## the third transition state in the aqueous cleavage of the Si-O bond of SiF3-OZr(OH)3 (a cluster model of a silicate of Zr) by HF with H3O⁺, 3 further explicit waters, etchant at 1 mol/L, its parts already together, associative path; at this point: Si-O forms
ωB97M-V/SMD//B3LYP-D4 results
Si-O WBO (bond to leaving group): 0.59
q_IAO(central Si): 2.06 e
IAO charge on the leaving O: -0.83 e
Wiberg bond index of the forming Si–O bond: 0.05

## intermediate in the aqueous cleavage of the Si-O bond of Si(OH)2-O in the ring Si(OH)2O(SiH2O) (a cluster model of strained SiO2) by water (helped by NH3), 3 further explicit waters, etchant at 1 mol/L, associative path; at this point: adduct
ωB97M-V/SMD//B3LYP-D4 results
Si-O WBO (bond to leaving group): 0.37
q_IAO(central Si): 1.85 e
IAO charge on the leaving O: -1.05 e

## SiO2 model cluster SiF3-OSi(OH)3 at the second intermediate of its silicon–oxygen bond cleavage by HF in aqueous medium, 2 further explicit waters, etchant at 1 mol/L, associative path; at this point: adduct
ωB97M-V/SMD//B3LYP-D4 results
Si-O WBO (bond to leaving group): 0.38
q_IAO(central Si): 2.01 e
IAO charge on the leaving O: -0.86 e

## first transition state for hydrolysis of the Si-O bond of the SiO2 cluster model SiF3-OSi(OH)3 in aqueous solution, 2 further explicit waters, in pure water, associative path; at this point: Si-O forms
ωB97M-V/SMD//B3LYP-D4 results
Si-O WBO (bond to leaving group): 0.76
q_IAO(central Si): 2.08 e
IAO charge on the leaving O: -1.03 e
Wiberg bond index of the forming Si–O bond: 0.25